According to DFT-PBE, Hf2Si2PBr [P4mm] (remark: without LO-TO splitting) has a highest phonon wavenumber at q = 0 (without LO–TO splitting) of 330 cm⁻¹.

According to SevenNet-l3i5 (machine-learned potential), Sr2AlNbO6 [P4/mmm] (remark: without LO-TO splitting) has a highest phonon wavenumber at q = 0 (without LO–TO splitting) of 733 cm⁻¹.